Simulation summary

crystal & symmetry & theory & result \\
\hline
CuIn$_3$As$_2$Te$_2$ & No. 115 & r2SCAN+rVV10 & stiffness coefficient c$_{11}$ 94.8 GPa; stiffness coefficient c$_{12}$ 27.0 GPa; stiffness coefficient c$_{13}$ 45.4 GPa; stiffness coefficient c$_{33}$ 77.5 GPa; stiffness coefficient c$_{44}$ 33.3 GPa; stiffness coefficient c$_{66}$ 15.6 GPa \\
CsRbBeBr$_4$ & No. 11 & HSE06 & calculated bandgap energy 5.86 eV \\